Simulation summary

When a suspended (001)-oriented film, 1.95 nm in thickness, of tungsten disilicide in I4/mmm (15 atomic layers thick, terminated on each side by Si 1.29 Å above the next W plane before relaxation, current in the [110] direction at 300 K) is calculated with PBEsol + non-self-consistent spin-orbit coupling on rescaled r2SCAN geometries (remark: not checked against measurements), the ballistic conductance per unit width G/W is 5.94 G₀/nm, the specific ballistic conductance G_b/A is 0.236 ×10¹⁵ S/m², the conductance per unit cross section relative to bulk in the ballistic limit is 1.79 and the CRTA conductivity divided by the bulk value at identical τ is 1.25.

We ran CCSD(T)//ωB97X-D3(BJ) on gaseous SnMeEt (name: ethyl(methyl)tin) (remark: not checked against measurements) and found that its vertical ionisation energy (VIE) is 7.94 eV, its AIE is 7.61 eV, its vertical electron affinity (VEA) is 0.71 eV, its adiabatic electron affinity (EA_a) is 0.81 eV and its vertical electron detachment energy of the anion is 0.84 eV.

We ran HSE on an Y_Ga center in indium gallium zinc oxide in R3m (using elemental reference phases for the atomic chemical potentials) (remark: a hybrid suits this metal reservoir poorly; not checked against measurements) and found that its formation energy (E_F = E_g/2) is -3.19 eV, its favoured charge state with the Fermi energy at the middle of the band gap is 0.00 e and its formation energy E_f of the defect with charge 0 for a Fermi level at the top of the valence band is -3.19 eV.

When Ni(CH3CH(CH3)NCHCHNC(CH3)CH3)(iPr-dad) adsorbed on Ni/Si-terminated NiSi(111) (iPr-dad: 1,4-diisopropyl-1,4-diazabutadiene) is calculated with RPBE//rev-vdW-DF2 (remark: the same calculation in rev-vdW-DF2 missed its lab check), the formation energy relative to Ni(s), CH4(g), NH3(g) and H2(g) is 18.69 eV.

We ran PBEsol on HSE06 geometries on a Si dangling bond (backed by two Si and one Ge, a model of the Pb1 centre) (charge -1; 0.7 Å into the Si0.75Ge0.25 from the interface; nearest its centre are Si at 0.0 Å, Si at 2.3 Å and Si at 2.3 Å) in a stack of SiO2/Si0.75Ge0.25(001) strained to Si (remark: atoms' shifts narrowly missed their lab check; one small model of the interface; the alloy is an ordered stand-in) and found that its initial-state shift in the 1s binding energy of one oxygen atom caused by the defect centered 3.4 Å away is -0.49 eV, its initial-state shift in the 1s binding energy of one oxygen atom caused by the defect centered 3.6 Å away is -0.47 eV, its initial-state ΔBE(Si 2p) due to the defect (single atom, lower ΔBE of 2 site types 3.6 Å from defect center) is -0.38 eV, its initial-state Si 2p BE shift due to the defect for the atom with the higher of 2 distinct values 3.6 Å from its center is -0.27 eV, its initial-state shift in the 1s binding energy of one oxygen atom caused by the defect centered 3.8 Å away is -0.34 eV and its initial-state shift in the 2p binding energy of one silicon atom caused by the defect centered 3.8 Å away is -0.40 eV.

We ran LAK ΔSCF on r2SCAN geometries on an O atom (neighbours Zn at 2.04 Å (which has 4 O), Zn at 2.04 Å (5 O), In at 2.14 Å (6 O), In at 2.16 Å (6 O)) in amorphous In-Zn oxide (In:Zn = 1:3) (defect-free, quenched sample 3) (remark: not checked against measurements; a learned potential made the glass) and found that its O 1s core-level binding energy shift relative to the O average in the defect-free film is -0.14 eV.

When GaN(0001) with 75% of the surface Ga atoms terminated by OH and 25% by H2O, after adsorption of 5.7 HCl/nm² (surface area of 1.05 nm² per cell) is calculated with r2SCAN+rVV10 (remark: a rebuilt layer, which a real surface needn't reach; the polar slab has an unscreened field; the starting surface has a lower form), the mean net atomic charge (Bader) before modification, surface Ga that gains 1 added Cl neighbors is 1.74 e, the mean net atomic charge (Bader) after modification, surface Ga with 1 added Cl neighbours is 1.69 e, the ⟨d(Ga–N)⟩ of the intact back bonds before modification for surface Ga bonded to 1 of the added Cl atoms is 1.947 Å and the mean bond distance from surface Ga carrying 1 added Cl to its back-bonded N neighbors, intact bonds, after modification is 1.940 Å.

When an O atom (bonded to 1 In and 3 Zn; 2.84 Å from the defect) at an O vacancy holding one H (charge -1; as H on metal; the missing O was bonded to 1 In and 3 Zn; nearest metals Zn at 1.8 Å, Zn at 2.1 Å, In at 2.2 Å, Zn at 2.4 Å and Zn at 3.3 Å) in amorphous InZnO_x (In/Zn = 1/1) is calculated with HSE06 on r2SCAN geometries (remark: such values missed their lab check; a learned potential made the glass; it may ionize in a larger cell; metals trap two of the electrons, and in HSE06 such forms are almost never as stable as charge +1; the sign means little, as η is near 1), the C_Q(¹⁷O) is -1.72 MHz.

When an O atom (bonded to 3 In; to 4 In without the defect; 3.72 Å from the defect) at an O vacancy (charge +2; the missing O was bonded to 4 In; nearest metals In at 2.5 Å, In at 2.6 Å, In at 2.6 Å, In at 2.8 Å and In at 3.3 Å) in amorphous In2O3 is calculated with r²SCAN (remark: such values missed their lab check; a learned potential made the glass), the C_Q(¹⁷O) is 5.16 MHz and the EFG tensor asymmetry is 0.54.

We ran r²SCAN on N-site-doped GaN (P63mc, [S]/([S]+[N]) = 2.78%, N_S = 1.2×10²¹ cm⁻³) (periodic neutral impurities, r2SCAN lattice of the undoped host) (remark: the same calculation in HSE06 missed its lab check) and found that its spin–orbit coupling (SOC) correction to the optical mass for rigid-band filling of the pure host to the same electron density is 0.0 %.

We ran transition-state theory on r2SCAN+rVV10 (no better than guessing on published processes) on the initial uptake of tetrakis(dimethylamido)hafnium after the inhibitor trimethoxy(propyl)silane (100 Pa; a layer with a one-molecule gap in each cell wherever it stays) on bare Pt(111) surface relative to amorphous HfO2 with 6.7 OH nm⁻² (p_precursor = 10 Pa) (remark: this method missed its lab check on sticking probabilities; first steps on ideal surfaces, not a film's selectivity; one patch of a glass that a learned potential made; the limits are for a further step that takes 1 s or no time; this approach missed its lab check on selectivity; uptake on Pt(111) is rough) and found that its lower estimate of log10 of the relative uptake rate, Pt(111) vs. HfO2, at T = 150 °C is 4.1 and its upper limit of log10(R_Pt(111)/R_HfO2) for uptake at 150 °C is 11.6.

We ran rev-vdW-DF2 on AlClI(ads) → AlCl(ads) + I(ads) on Al-terminated Al3Ti(110) (remark: this method missed its lab check; the top lies below the separated reactants or products) and found that its energy barrier for the surface reaction from the adsorbed initial state is 0.21 eV.

When Sn(NMe2)4 adsorbed on α-quartz SiO2(0001) with 9.7 geminal silanols per nm² (not dissociated, surface concentration 0.70E14 cm-2) is calculated with r2SCAN+rVV10 (remark: this method missed its lab check; at best metastable, as a reacted form is lower in r2SCAN+rVV10), the adsorbate binding energy E_b (more negative = stronger binding) is -1.02 eV.

When a Si atom (bonded to 4 O at 1.58 to 1.67 Å; 1.5 Å from the defect's centre; 0.4 Å into the amorphous SiO2 from the interface) at an O vacancy (charge +2; 0.3 Å into the orthorhombic Hf0.5Zr0.5O2 from the interface) in a stack of o-Hf0.5Zr0.5O2(100)/a-SiO2 heterostructure is calculated with PBEsol ΔSCF on HSE06 geometries (remark: atoms' shifts narrowly missed their lab check; one small model of the interface; the alloy is an ordered stand-in; includes a wider rearrangement of the stack; atoms move off their sites; the defect has rebonded away from its first site; the frozen core made Si's shifts 12% too large in test molecules), the XPS binding-energy shift of Si 2p from the same atom's defect-free value is 0.62 eV, the initial-state Si 2p binding energy shift relative to the same atom in the defect-free structure is 0.65 eV and the contribution of final-state screening to the silicon 2p XPS shift compared with the same atom without the defect is -0.03 eV.

We ran r²SCAN on Ag at the Cu(111)/Al-terminated wurtzite AlN(0001) coincidence interface (1 solute per 0.72 nm², 13:9 surface unit cell match, twist angle 13.9°, AlN strain -2.2% and -2.2%) (remark: not checked against measurements; an idealized interface, with no sites tried inside the AlN; the conductor would break within itself first) and found that its solute free-surface segregation energy, Cu fracture surface vs bulk Cu substitutional site (negative if favourable) is -0.58 eV.

When a Ta_i center in 4H-silicon carbide in P63mc (total spin moment of 0 μB in the +1 charge state and 1 μB in the 0 charge state) is calculated with DD-r2SCAN (remark: a lower electronic state was found; such values missed their lab check), the emission bandwidth at 0 K for electron capture by a center of charge +1 is 0.26 eV and the luminescence band width at 0 K for capture of a hole by the defect with charge 0 is 0.31 eV.